Computed values

[PBEsol ΔSCF on r2SCAN+rVV10 geometries] SiO₂ (amorphous, 4.1 surface OH per nm²), C atom (in C6H18N3Sn; bonded to 3 H and N; one of 6 alike) of the adsorbed product of the step O-H* + Sn(NMe2)4 → O-Sn(NMe2)3* + HNMe2, adsorbed at an areal density of 0.69/nm² (remark: not checked against measurements; one small patch, and a learned potential made the glass; the surface is metastable, as it has a lower form; the product may have lower forms): ΔBE(C 1s) relative to C bound to 3 H and N in TDMASn vapor = 0.40 eV
[HSE06 ΔSCF on r2SCAN+rVV10 geometries] fluorinated m-HfO₂(001) with 7.6 bridging F/nm², C atom (bonded to 3 H and C; one of 2 alike) of intact adsorbed iPrOH, adsorbed at an areal density of 0.95/nm² (remark: not checked against measurements; one of several forms of this termination; the surface is metastable, as it has a lower form): core-level C 1s binding-energy shift relative to C bonded to 3 H and C in gaseous iPrOH, a mean over 2 such atoms = -0.07 eV